Computed values

* zinc-blende InSb (space group F-43m), K on In's site, with the pure elements as reservoirs: rev-vdW-DF2 with HSE06 band edges (remark: an unsure finite-size correction; not converged with the cell's size; not checked against measurements) formation energy (EF = Eg/2) 1.10 eV, ground-state defect charge for EF − EV = Eg/2 0.00 e
* Dy2O3 (space group Ia-3), interstitial Ar, with the pure elements as reservoirs: r2SCAN with HSE06 band edges (remark: a lower state may be missing; the guest's 4f shell is frozen; not checked against measurements) formation energy (EF = Eg/2) 4.10 eV, ground-state defect charge for EF − EV = Eg/2 0.00 e
* InAlP₂ (indium aluminum phosphide) (space group P4̄m2), C at the Al position, chemical potentials referenced to the elemental phases: rev-vdW-DF2 with HSE06 band edges (remark: not checked against measurements) formation energy (EF = Eg/2) 5.01 eV, ground-state defect charge for EF − EV = Eg/2 1 e
* WO₃ (tungsten oxide) (space group P2₁/c), interstitial Mn, chemical potentials referenced to the elemental phases: r2SCAN with HSE06 band edges (remark: a lower state may be missing; not checked against measurements) formation energy (EF = Eg/2) -4.95 eV, ground-state defect charge for EF − EV = Eg/2 4 e
* MgZnSe2 (space group P-4m2), Cd on Mg's site, an ordered alloy, with the pure elements as reservoirs: HSE06 (remark: not checked against measurements) formation energy (EF = Eg/2) 1.34 eV, ground-state defect charge for EF − EV = Eg/2 0.00 e, charge-state 0 formation energy (EF at the VB maximum) 1.34 eV
* Ga7AlAs8 (space group F-43m), interstitial Mo, an ordered alloy, with the pure elements as reservoirs: HSE06 (remark: a lower state may be missing; a hybrid suits this metal reservoir poorly; not checked against measurements) formation energy (EF = Eg/2) 3.31 eV, ground-state defect charge for EF − EV = Eg/2 1 e, charge-state +2 formation energy (EF at the VB maximum) 2.21 eV, charge-state +1 formation energy (EF at the VB maximum) 2.57 eV, charge-state 0 formation energy (EF at the VB maximum) 3.42 eV
* γ-InSe (space group R3m), interstitial Fe, chemical potentials referenced to the elemental phases: HSE06 (remark: a lower state may be missing; a hybrid suits this metal reservoir poorly; not checked against measurements) formation energy (EF = Eg/2) 1.10 eV, ground-state defect charge for EF − EV = Eg/2 2 e, charge-state +2 formation energy (EF at the VB maximum) -0.05 eV, charge-state +1 formation energy (EF at the VB maximum) 0.63 eV
* Pb₂ZrTiO₆ (lead zirconium titanium oxide) (space group R3m), Fe at the Pb position, substitutional 3a site bonded to 9 O, mean bond length at the site 2.77 Å, atoms exchanged with the pure elemental phases: r2SCAN with HSE06 band edges (remark: a lower state may be missing; not checked against measurements) formation energy (EF = Eg/2) 0.74 eV, ground-state defect charge for EF − EV = Eg/2 1 e
* Al₄Sb₃As (space group P4̄3m), Cu at the Al position, ordered structure, atoms exchanged with the bulk elements: HSE06 (remark: not checked against measurements) formation energy (EF = Eg/2) 1.65 eV, ground-state defect charge for EF − EV = Eg/2 -1 e, charge-state 0 formation energy (EF at the VB maximum) 2.04 eV, charge-state -1 formation energy (EF at the VB maximum) 2.36 eV, charge-state -2 formation energy (EF at the VB maximum) 3.20 eV
* fluorite CeO₂, Li at the Ce position, chemical potentials referenced to the elemental phases: r2SCAN with HSE06 band edges (remark: not checked against measurements) formation energy (EF = Eg/2) 9.96 eV, ground-state defect charge for EF − EV = Eg/2 -3 e
* hawleyite (CdS), Bi at the Cd position, chemical potentials referenced to the elemental phases: r2SCAN with HSE06 band edges (remark: not checked against measurements) formation energy (EF = Eg/2) 1.26 eV, ground-state defect charge for EF − EV = Eg/2 1 e
* Ga3AlP4 (space group P-43m), interstitial Ni, an ordered alloy, with the pure elements as reservoirs: HSE06 (remark: a lower state may be missing; a hybrid suits this metal reservoir poorly; not checked against measurements) formation energy (EF = Eg/2) 1.12 eV, ground-state defect charge for EF − EV = Eg/2 0.00 e, charge-state +1 formation energy (EF at the VB maximum) 0.12 eV, charge-state 0 formation energy (EF at the VB maximum) 1.12 eV